Within HSE, Fe_{i} in β-Si3N4 (N↑ − N↓ equivalent to 3 μB at q = -1 and 2 μB at q = -2, higher-lying local minimum at q = -2) is found to have a transition level above valence band (-1/-2) of 5.12 eV and a transition level below conduction band (-1/-2) of 0.65 eV. Within HISS, Ag_{i} in alpha-quartz SiO2 (N↑ − N↓ equivalent to 1 μB at q = 0 and 0 μB at q = -1, higher-lying local minimum at q = -1) (remark: one charge is never the lowest (negative U); this method missed its lab check) is found to have a transition level above valence band (0/-1) of 6.74 eV and a transition level below conduction band (0/-1) of 2.24 eV. The H_{i}-V_{Si} complex in diamond cubic Si [Fd-3m] (energetically preferred configuration in each charge state) was studied in DD-r²SCAN, where its transition level above valence band (+1/0) equals 0.17 eV, its pressure coefficient of the transition level's height above the valence band (+1/0) equals -33 meV/GPa and its pressure coefficient of the transition level's depth below the conduction band (+1/0) equals 16 meV/GPa. Within DD-RSH-CAM, N_{i} in 3C-SiC (remark: a lower state may be missing; this method missed its lab check) is found to have a transition level above valence band (+2/+1) of 0.62 eV, a transition level below conduction band (+2/+1) of 1.82 eV, a transition level above valence band (+1/0) of 1.29 eV and a transition level below conduction band (+1/0) of 1.15 eV. Within r²SCAN+rVV10 + SOC, Cu adatom defect on a suspended 1T-SnS2 monolayer (remark: depends on the cell's size; such values missed their lab check) is found to have a transition level above valence band (0/-1) of 2.01 eV, a transition level below conduction band (0/-1) of -0.06 eV and a transition level relative to the vacuum level (0/-1) of -5.10 eV. Within HSE, Cu on Ga's site in CuAu-I ordered InGaAs2 [P-4m2] (an ordered alloy, in its lowest form at each charge) (remark: not checked against measurements) is found to have a transition level above valence band (-1/-2) of 0.47 eV, a pressure coefficient of the transition level's height above the valence band (-1/-2) of 9 meV/GPa and a pressure coefficient of the transition level's depth below the conduction band (-1/-2) of 94 meV/GPa. Within DD-r²SCAN, Mo_{i} in alpha-GaN (total magnetic moment 3 μB for q = +3 and 2 μB for q = +2) is found to have a transition level above valence band (+3/+2) of 1.83 eV and a transition level below conduction band (+3/+2) of 1.86 eV. Within DD-RSH-CAM, K on Mo's site in 2H-MoS2 [P63/mmc] (remark: not converged with the cell's size; a charge may not be stable; a lower state may be missing) is found to have a transition level above valence band (-2/-3) of 1.46 eV and a transition level below conduction band (-2/-3) of 0.00 eV. Within r²SCAN with HSE06 band edges, Cr_{Cd} in cubic CdS [F-43m] (remark: less sure for a partly filled d or f shell; this method missed its lab check) is found to have a transition level above valence band (+2/+1) of 0.41 eV, a transition level below conduction band (+2/+1) of 1.70 eV, a transition level above valence band (+1/0) of 1.22 eV and a transition level below conduction band (+1/0) of 0.89 eV. As measured, CdS (P63mc) has a defect level below the conduction band of 1.5 eV (for Cr, donor, Cr2+(d4), approximate value), a defect level below the conduction band of 1.5 eV (for Cr, donor, ionization of Cr2+, approximate) and a defect level above the valence band of 1.47 eV (for Cr, donor (0/+), substitutional on cation site). platinum adatom on a free-standing trigonal-prismatic (2H) WSe2 monolayer was studied in r²SCAN+rVV10 + SOC (remark: such values missed their lab check), where its transition level above valence band (+1/0) equals -0.86 eV, its transition level below conduction band (+1/0) equals 2.27 eV, its transition level relative to the vacuum level (+1/0) equals -5.95 eV, its transition level above valence band (0/-1) equals 1.58 eV, its transition level below conduction band (0/-1) equals -0.17 eV and its transition level relative to the vacuum level (0/-1) equals -3.50 eV. Within r²SCAN+rVV10 + SOC, Y adsorbed on free-standing single-layer InSe (remark: the same atoms are lower as another defect; such values missed their lab check) is found to have a transition level above valence band (+1/0) of 1.36 eV, a transition level below conduction band (+1/0) of 0.69 eV, a transition level relative to the vacuum level (+1/0) of -4.88 eV, a transition level above valence band (0/-1) of 1.88 eV, a transition level below conduction band (0/-1) of 0.17 eV and a transition level relative to the vacuum level (0/-1) of -4.36 eV. W_{i} in monoclinic ordered Ga0.125Al0.875N [Cm] (atomically ordered alloy) was studied in DD-RSH-CAM (remark: a lower state may be missing; spin-orbit coupling matters here, and is left out; less sure for a partly filled d or f shell; an unsure finite-size correction; this method missed its lab check), where its transition level above valence band (+6/+5) equals 0.33 eV and its transition level below conduction band (+6/+5) equals 5.66 eV. Ru_{Al} in rhombohedral AlF3 was studied in DD-RSH-CAM (remark: less sure for a partly filled d or f shell; the host's gap may be too wide), where its transition level above valence band (-1/-2) equals 14.74 eV and its transition level below conduction band (-1/-2) equals 0.77 eV. Co_{Be} in alpha-BeO was studied in HSE (remark: less sure for a partly filled d or f shell; the host's gap may be too narrow; this method missed its lab check), where its transition level above valence band (+1/0) equals 1.96 eV, its transition level below conduction band (+1/0) equals 7.61 eV, its transition level above valence band (0/-1) equals 6.56 eV, its transition level below conduction band (0/-1) equals 3.01 eV, its transition level above valence band (-1/-2) equals 8.70 eV and its transition level below conduction band (-1/-2) equals 0.87 eV. monolayer puckered GeSe (free-standing) containing N_Se was studied in r²SCAN+rVV10 (remark: such values missed their lab check), where its transition level above valence band (0/-1) equals 0.42 eV, its transition level below conduction band (0/-1) equals 1.19 eV and its transition level relative to the vacuum level (0/-1) equals -4.57 eV. Within DD-r²SCAN, C on O's site next to Ti on Ga's site in beta-Ga2O3 [C2/m] (in its lowest form at each charge) (remark: the pair may not be bound; its two charges lie on unlike sites or axes; not checked against measurements) is found to have a transition level above valence band (+3/+1) of 2.60 eV, a pressure coefficient of the transition level's height above the valence band (+3/+1) of -7 meV/GPa and a pressure coefficient of the transition level's depth below the conduction band (+3/+1) of 52 meV/GPa.